Within Vashishta (force field), wurtzite InP (P63mc) (+6.75% shear strain between [11-20] and [1-100]) is found to have an energy relative to the unstrained cell of 10.49 meV/atom and a shear stress of 1.775 GPa. Within PBEsol, Ba2SnTe4 (I4/mmm) is found to have a density of 5.496 g/cm³, a mean distance to the nearest neighbour of 3.002 Å, a lattice constant a of 5.641 Å, a lattice constant c of 17.16 Å and a mean distance from the Sn site to its 6 nearest neighbours of 2.862 Å. Within CHGNet 0.3.0 (machine-learned potential), V2CN (P-3m1) (-2% uniaxial strain along [0001]) is found to have an energy relative to the unstrained cell of 4.674 meV/atom and a uniaxial stress, positive in tension of -7.739 GPa. Within PBE, an ultrathin sheet of HfSn3Se6S2 (under an in-plane biaxial strain of +0.75%) is found to have an electron affinity of 5.69 eV.